formula & case & theory & remark & result \\
\hline
gaseous HfCp(NMe2)⁻ & doublet, anion of: (cyclopentadienyl)(dimethylamido)hafnium & ωB97X-D3(BJ) & - & shortest Hf-C distance (center to ligand) 2.481 Å; longest Hf-C distance (center to ligand) 2.627 Å; Hf-N distance 2.091 Å; Cp-Hf-N angle 173 degrees \\
gaseous HfCp2(OH)2⁻ & doublet, anion of: bis(cyclopentadienyl)dihydroxohafnium & ωB97X-D3(BJ) & more diffuse functions might bind the anion more; the ion is at best metastable & shortest Hf-C distance (center to ligand) 2.481 Å; longest Hf-C distance (center to ligand) 2.556 Å; shortest Hf-O distance (center to ligand) 2.078 Å; longest Hf-O distance (center to ligand) 2.113 Å; Cp-Hf-Cp angle 132 degrees; smallest Cp-Hf-O angle 108 degrees \\